Simulation summary

- In3ScTi3 in P6_3/m, No. 176, (0001) facet, 11.7 Å thin film: MS0 work function 4.09 eV
- Ir2MgO6 in P4_2/mnm, No. 136, (001) facet, 4.6 Å thin film: PBEsol work function 5.26 eV